[DFT (r2SCAN)] orthorhombic zirconium titanium iron arsenide ZrTi₃Fe₂As₃ in Amm2, no. 38: volume = 15.3 Å³/atom
[hybrid DFT (HSE06)] orthorhombic bismuth aluminum oxide BiAlO₃ in Pcca, no. 54, (001) slab, 19.6 Å slab: ionization energy = 6.19 eV
[hybrid DFT (HSE06)] tetragonal intermetallic TiNbV in P4/nmm, no. 129, neutral vanadium-site vacancy, cell size N_atoms = 24: density of states within about 0.4 eV of the Fermi level = 1.026 states/eV per atom
[MACE-MPA-0 (machine-learned potential)] tetragonal intermetallic MgPd₁₄In in P4/mmm, no. 123, neutral O interstitial, 32-site supercell, all Δμ = 0 relative to the elemental phases: defect formation energy = 0.56 eV
[DFT (PBEsol)] hexagonal rubidium zinc phosphide RbZnP in P6₃/mmc, no. 194, (11-20) slab, 8.1 Å slab: electron affinity = 2.20 eV
[DFT-LDA] orthorhombic calcium copper zinc germanide Ca₂CuZn₄Ge₃ in C222, no. 21, substitutional Si impurity at the Ge site (4-fold site), 1 out of 9 (remark: doubtful: it includes the strain energy of another functional's geometry): substitution energy = 0.08 eV
[DFT-LDA] TaMoRh3Co3 in P-6m2: density of states within about 0.4 eV of the Fermi level = 0.884 states/eV per atom, largest spin moment on one atom = 0.001 μB
[r²SCAN+SOC] tetragonal intermetallic Ir₂Rh in P4/mmm, no. 123, (110) slab, 7.6 Å slab: density of states within about 0.2 eV of the Fermi level = 1.406 states/eV per atom
[DFT (PBEsol)] tetragonal hafnium zirconium iridium antimonide HfZrIr₂Sb₂ in P-42m, no. 111: volume = 21.2 Å³/atom
[WC] tetragonal intermetallic Au₆In in P4/mmm, no. 123: density of states within about 0.4 eV of the Fermi level = 0.319 states/eV per atom
[DFT (r2SCAN)] β-WB in Cmcm, P substituting for B, 25% P: density of states within about 0.4 eV of the Fermi level = 0.400 states/eV per atom
[DFT (PBEsol)] tetragonal intermetallic V₅MnFe₄ in P4/mmm, no. 123, (110) slab, 4.0 Å slab: mean distance to the nearest neighbour = 2.288 Å, distance between the film's outermost nuclei = 2.026 Å, shortest distance between two atoms = 2.279 Å